Formula & Symmetry & System & Method & Remark & Result \\
\hline
RhSi & Pnma & Rh_Si-V_Si pair & r2SCAN & this method missed its lab check on diffusion in compounds; a lower path may exist & energy barrier for migration in the a direction, Em 1.51 eV; Qa (E_f + Em), stoichiometric crystal at 300 °C 6.38 eV; migration barrier along b 0.80 eV; Qb (formation plus migration), stoichiometric composition at 300 °C 5.67 eV; c-axis migration barrier 1.51 eV; Q∥c (formation plus migration), stoichiometric crystal at 300 °C 6.38 eV \\
aqueous-phase scission of the Si-C linkage by HF2⁻ in the Si(OSiH3)(OH)2-CH3 cluster representing an organosilicate low-κ dielectric & - & 3 further explicit waters, etchant at 1 mol/L, associative path & r2SCAN-D4/SMD//B3LYP-D4 & this method missed its lab check & ΔGRC relative to isolated reactants (T = 25 °C) 5.6 kJ/mol; G(TS1) − G(separated reactants) for Si–F bond formation with H transfer at 25 °C 95.6 kJ/mol; ΔG(separated reactants → intermediate adduct) at 25 °C 43.9 kJ/mol; ΔG of TS2 vs. separated reactants (Si–C cleavage + H transfer, 25 °C) 140.3 kJ/mol; relative free energy of the product complex (PC) at 25 °C, with the sum of the isolated reactants set to zero -96.9 kJ/mol \\
the gas-phase ion-pair formation e⁻ + Si(NMe2)(OMe)2 → Si(OMe)2⁺ + NMe2⁻ + e⁻ & - & - & B2GP-PLYP-D3(BJ)//ωB97X-D3(BJ) & not checked against measurements & thermochemical onset at 0 K 9.92 eV \\
one Pd atom on unsupported 1H-MoS2 monolayer at 6% biaxial tensile strain with a closest pair of S vacancies split between the two faces & - & - & RPBE on r2SCAN+rVV10 geometries & not checked against measurements; leaving the opening costs more & out-of-plane migration barrier through the layer from the landing site 0.69 eV \\
gaseous SiH2(NH2)⁺ & - & singlet, cation of: amidodihydridosilicon & ωB97X-D3(BJ) & - & zero-point energy 1.179 eV; lowest normal-mode frequency (harmonic) 562 cm^-1; ω_max (harmonic) 3640 cm^-1 \\
initially bare GaAs(110), after adsorbing 4.4 Cl per nm² & - & removal of one surface atom as GaCl3(g), 1.35 nm² cell & HSE06//r2SCAN+rVV10 & not checked against measurements; a rebuilt layer, which a real surface needn't reach; an upper bound & energy required for removal at the least strongly held site found, any ligands being taken from the surface 2.63 eV \\
an isolated pair of neutral Al and Se atoms & - & lowest electronic state found, spin-unrestricted & scalar-relativistic r2SCAN & - & 2M_S at R = 0.2 Å 3; 2M_S at R = 0.25 Å 3; 2M_S at R = 0.3 Å 3; 2M_S at R = 0.35 Å 3; 2M_S at R = 0.4 Å 1; 2M_S at R = 0.45 Å 1 \\
gas-phase reaction BF3(NCMe) → BF3 + MeCN & - & NCMe: acetonitrile & PBE0-D3(BJ) & this method missed its lab check & BDE_298 33.2 kJ/mol; ΔS of reaction at T = 298 K and p = 1 bar 136 J/(mol K) \\
SiH3(NMe2) adsorbed on bare rutile SnO2(110) & - & coverage 0.78 per nm², intact & ωB97M-V//r2SCAN+rVV10 & not checked against measurements; depends on the slab's thickness; at best metastable, as a reacted form is lower in r2SCAN+rVV10 & adsorption energy, defined as E(adsorbate/surface) − E(surface) − E(free adsorbate) -1.83 eV \\
V_O defect in the interface region of a-SiO2 on a-InGaZnO4 & - & 3.2 Å into the amorphous SiO2 from interface 1, at a site bonded to 2 Si & HSE06 & one site in one model; a metastable level; this method missed its lab check; includes rebonding & energy of the vertical +1 → 0 charge transition level measured from the valence band edge of amorphous InGaZnO4 2.96 eV; reorganization energy in the final charge state, q = +1 → 0 1.90 eV; energy of the vertical 0 → +1 charge transition level measured from the valence band edge of amorphous InGaZnO4 -0.01 eV; reorganization energy in the final charge state, q = 0 → +1 1.07 eV; configuration coordinate displacement ΔQ for the +1/0 transition 3.6 amu^½ Å \\
HfRuSi & Ima2 & r2SCAN structure, axes c < a < b & r2SCAN + spin-orbit coupling + Boltzmann transport with a constant mean free path & the same calculation in r2SCAN missed its lab check; so anisotropic that a polycrystal's value can lie far from the mean & single-band carrier concentration at 295 K from the absolute value of the mean RH 1.09 ×10²² cm⁻³; carrier Hall mobility normalised to a mean free path of 1 nm at 295 K 1.88 cm² V⁻¹ s⁻¹ \\
c-BN & - & Li interstitial (Li_i), charge +1, no free-carrier scattering, 1e20 defects/cm³ & PBEsol (partly with r2SCAN force constants) + T-matrix and Boltzmann transport & the same calculation in r2SCAN missed its lab check on dopants that give free carriers; the defect's scattering is probably a little low & lattice thermal conductivity κL at 300 K with the defect modeled as a massless force-constant perturbation 686 W/mK \\
bcc Mo(110) metal-to-metal contact with an interfacial layer of melt-quenched Ta2N, ca. 10 Å thick & - & the lowest in energy of 3 small samples, listed from the bottom up, close-packed rows parallel & r2SCAN & a learned potential made the glass; the film has reacted with the leads & bottom Mo net Bader charge per unit interface area 0.8 e/nm²; net charge per unit area of the Ta2N from Bader analysis -2.9 e/nm²; Bader charge per area on the upper Mo (positive = electron loss) 2.1 e/nm² \\
a Ga dangling bond (backed by three As) with added OH near the interface of Al2O3 on In0.5Ga0.5As(110) & - & 0.8 Å into the In0.5Ga0.5As from interface 2, the lower (110) face of In0.5Ga0.5As against Al2O3 & HISS & one site in one model; the site was built around H, so may be tight; a lower structure may be missing; the passivant also bonds to other atoms; includes a wider rearrangement of the stack; not checked against measurements & binding energy (positive if bound) relative to a free OH radical, charge 0 before and after 5.33 eV; binding energy (positive if bound) relative to a free OH radical (Fermi level at the VBM of In0.5Ga0.5As) 3.89 eV; binding energy (positive if bound) relative to a free OH radical (Fermi level at mid-gap of In0.5Ga0.5As) 4.31 eV; binding energy (positive if bound) relative to a free OH radical (Fermi level at the CBM of In0.5Ga0.5As) 4.73 eV \\
fully dehydroxylated, siloxane-bridged α-quartz SiO2(0001) following uptake of 1.4 HCl/nm² on the clean surface & - & 1.44 nm² cell & r2SCAN+rVV10 & a rebuilt layer, which a real surface needn't reach; from a provisional projection & mean Cl-Si ICOHP for added Cl bonded to 1 Si -8.48 eV; mean Cl-Si bond order (ICOBI) for added Cl bonded to 1 Si 0.94 \\
Cu & Fm-3m & freestanding (111) thin film (t = 1.24 nm), 6 atomic layers, with 9 H atoms/nm² adsorbed in an ordered layer on the top face, 300 K, current along [1-21] & r2SCAN & not checked against measurements & ballistic conductance per unit width at E − EF = -0.2 eV 13.5 G₀/nm; ballistic conductance per unit width at E − EF = -0.1 eV 14.2 G₀/nm; ballistic conductance per unit width at E − EF = +0.1 eV 13.9 G₀/nm; ballistic conductance per unit width at E − EF = +0.2 eV 14.0 G₀/nm \\